Simulation summary

Formula	System	Theory	Remark	Result
(101)-oriented alpha-cristobalite SiO2 with 4.9 Q3 Si-OH surface sites per nm²	band of the umbrella of CH3 bonded to In (2 modes per cell) at the reacting site after the step O-H* + InMe3 → O-InMe2* + CH4, 1.6 nm² cell	PBEsol	not checked against measurements; the product may have lower forms	infrared intensity (per cell, field normal to the surface) 1.3 km/mol
Si(100)-(2×1)-H phase with all dimers doubly occupied as H–Si–Si–H	band of the twist of CH2 bonded to two C (mixed with the twist of CH2 bonded to C and Si; one mode per cell) at the reacting site after the step Si-H* + Si(nPr)Cl3 → Si-Si(nPr)Cl2* + HCl, 1.2 nm² cell	PBEsol	not checked against measurements; the product may have lower forms	infrared intensity (per cell, field normal to the surface) 0.3 km/mol
bare beta-Si3N4 (0001)	band of the C-C stretch of CH3 bonded to C (mixed with the rock of CH3 bonded to C; the lower in wavenumber of 2 such; one mode per cell) at the reacting site after the step Hf(NEtMe)4 → Hf(NEtMe)3* + NEtMe*, 1.5 nm² cell	rev-vdW-DF2	not checked against measurements; the product may have lower forms	infrared intensity (per cell, field normal to the surface) 9.2 km/mol
hydroxylated α-Al2O3(0001), with 15.3 bridging OH per nm²	band of the bend of OH bonded to two Al (mixed with the bend of OH bonded to two Al and Hf; the 2nd highest in wavenumber of 4 such; 2 modes per cell) at the reacting site after the step O-H* + O-HfCl3* → (O)2HfCl2* + HCl (earlier: HfCl4 binds at O-H and loses Cl as HCl), 1.4 nm² cell	r2SCAN+rVV10	not checked against measurements; the product may have lower forms	infrared intensity (per cell, field normal to the surface) 7.2 km/mol
(NH2 + H)/AlN(10-10) at full coverage (one NH2 atop each surface Al, one H atop each surface N)	band of the Al-N stretch of NH2 bonded to Al and Hf (one mode per cell) at the reacting site after the step N-H* + HfCl4 → N-HfCl3* + HCl, 0.9 nm² cell	PBEsol	not checked against measurements; the product may have lower forms; less sure, as it couples to atoms that were held; rough, from few k-points	infrared intensity (per cell, summed over both in-plane directions) 180 km/mol
Ge(100)-(2×1)-H phase with all dimers doubly occupied as H–Ge–Ge–H	band of the symmetric Mo-O stretch of O bonded to Mo (one mode per cell) at the reacting site after the step Ge-H* + MoO2Cl2 → Ge-MoO2Cl* + HCl, 1.3 nm² cell	r2SCAN+rVV10	not checked against measurements; this method's intensities are noisy on Si and Ge, and weak ones by twofold or more; the product may have lower forms	infrared intensity (per cell, field normal to the surface) 61 km/mol
hydroxylated (-111) face of monoclinic-phase HfO2 with singly coordinated OH at 2.3 nm⁻² and bridging OH at 2.3 nm⁻²	band of the O-H stretch of OH bonded to Hf (one mode per cell) at the reacting site after the step (O)2HfCl2* + H2O → (O)2HfCl(OH)* + HCl (earlier: HfCl4 binds at O-H and loses Cl as HCl, then the grafted group loses Cl as HCl to another O-H), 1.3 nm² cell	r2SCAN+rVV10	not checked against measurements; the product may have lower forms	infrared intensity (per cell, field normal to the surface) 11 km/mol